r2SCAN+rVV10 predicts that CrO3 (P2_1/c, No. 14) has a gap slope with pressure of -12.6 meV/GPa, a theoretical gap slope with log volume of 0.15 eV, a theoretical least direct gap slope with log volume of 0.12 eV and a hydrostatic bulk modulus of 11.6 GPa.